Computed values

[DFT (r2SCAN)] Ru2ZrBa3O9 (P6_3/mmc, #194), Mo atom occupying a Ru lattice site, 1 out of 4 (remark: doubtful: the cells may be in different spin or electronic states, so their differences needn't come from the stated change): density of states within about 0.4 eV of the Fermi level = 0.279 states/eV per atom
[optB88-vdW] ditantalum silicide (I4/mcm, #140), Zn atom occupying a Ta lattice site, 1 out of 16: density of states within about 0.4 eV of the Fermi level = 0.566 states/eV per atom
[hybrid DFT (HSE06)] Cu2Ti3O (P4_132, #213): density of states within about 0.4 eV of the Fermi level = 0.699 states/eV per atom
[HISS] In2Al2N3P (P3m1), neutral P-on-In antisite (4-fold site), 32-atom cell: density of states within about 0.4 eV of the Fermi level = 0.025 states/eV per atom
[hybrid DFT (HSE06)] Mg2Sr6N (Fm-3m, #225), neutral native Sr interstitial, 36 atoms/cell: density of states within about 0.4 eV of the Fermi level = 0.748 states/eV per atom
[r2SCAN-L] Rh3Zr2Si (R-3m, #166), Sn atom occupying a Si lattice site, 1 out of 4: density of states within about 0.4 eV of the Fermi level = 0.701 states/eV per atom
[hybrid DFT (HSE06)] In2NbHf5 (C2/m, #12), Mg atom occupying an In lattice site, 1 out of 8: density of states within about 0.4 eV of the Fermi level = 0.601 states/eV per atom
[DFT-PBEsol] AgPt6Hf (P4/mmm, #123), neutral Ag on the Pt site (next to 2 Ag, 2 Hf and 8 Pt), 32 atoms/cell: density of states within about 0.4 eV of the Fermi level = 0.730 states/eV per atom
[DFT (r2SCAN)] ordered BaMg1.5Zn0.5 (R-3m, #166), neutral O at an interstitial site, 24 atoms/cell: density of states within about 0.4 eV of the Fermi level = 0.772 states/eV per atom
[DFT-PBEsol] Ni8Ge (I4/mmm, #139), Cu atom occupying a Ni lattice site (next to 1 Ge and 11 Ni), 1 out of 24: density of states within about 0.4 eV of the Fermi level = 1.436 states/eV per atom, spin polarisation near the Fermi level = -26.58 %, net spin moment of the cell = 5.929 μB, largest spin moment on one atom = 0.322 μB
[DFT-PBEsol] PtIr9W2 (P4/mmm, #123), neutral vacancy on the W sublattice, 48 atoms/cell: density of states within about 0.4 eV of the Fermi level = 0.775 states/eV per atom
[DFT-PBEsol] NbAlCN (P3m1, #156): density of states within about 0.4 eV of the Fermi level = 0.480 states/eV per atom
[OFR2] Ag3Sc2 (I4/mmm, #139), neutral N at an interstitial site, 25 atoms/cell: density of states within about 0.4 eV of the Fermi level = 0.620 states/eV per atom
[hybrid DFT (HSE06)] tellurium (Pm-3m, #221): density of states within about 0.4 eV of the Fermi level = 0.507 states/eV per atom
[DFT-PBEsol] Sc2RuAgC (P4/mmm), Si substituting for C, 1 in 6: density of states within about 0.4 eV of the Fermi level = 0.558 states/eV per atom
[HSEsol] L12 Pd3V (remark: not the ground state; doubtful: the run may have ended in a false, metastable or unconverged electronic or spin state): density of states within about 0.4 eV of the Fermi level = 0.717 states/eV per atom, spin polarisation near the Fermi level = 45.74 %, largest spin moment on one atom = 2.002 μB
[OFR2] NiZr5Sb3 (P6_3/mcm, #193): density of states within about 0.4 eV of the Fermi level = 0.665 states/eV per atom
[mBEEF] Ti2MgC (R-3m, #166): density of states within about 0.4 eV of the Fermi level = 0.542 states/eV per atom
[DFT (r2SCAN)] PdRh8 (I4/mmm, #139), neutral B at an interstitial site, 27 atoms/cell: density of states within about 0.4 eV of the Fermi level = 1.394 states/eV per atom
[OFR2] Sn3Y2Sb (I4_1/amd, #141): density of states within about 0.4 eV of the Fermi level = 0.371 states/eV per atom
[hybrid DFT (HSE06)] In3S4 (I4_1/amd, #141), Cd atom occupying an In lattice site (6-fold site), 1 out of 12: density of states within about 0.4 eV of the Fermi level = 0.242 states/eV per atom
[hybrid DFT (HSE06)] InCu8Mg3 (Cm, #8): density of states within about 0.4 eV of the Fermi level = 0.330 states/eV per atom
[BEEF-vdW] Ni8PdPtFe2 (P4/mmm, #123), neutral Ni on the Pt site, 48 atoms/cell: density of states within about 0.4 eV of the Fermi level = 1.028 states/eV per atom, spin polarisation near the Fermi level = -54.80 %, net spin moment of the cell = 44.99 μB, largest spin moment on one atom = 2.902 μB
[DFT (LDA)] ruthenium monoboride (P-6m2, #187), Bi atom occupying a Ru lattice site, 1 out of 18: density of states within about 0.4 eV of the Fermi level = 0.349 states/eV per atom